DFT results

hexagonal gallium mononitride, defect pair of Mn replacing Ga and Sn replacing Ga, charge 0, spin 5/2, about C1 symmetry, nucleus: Ga with 4 N at 1.90 to 1.98 Å, 3.23 Å from the atom with the most spin, the higher in isotropic coupling's size of 2 such by PBEsol on HSE06 geometries (remark: the isotropic part lacks core polarization) -> isotropic hyperfine parameter a(⁶⁹Ga) 14.1 MHz, dipolar hyperfine coupling T(⁶⁹Ga) (A∥ = A_iso + 2T) 0.64 MHz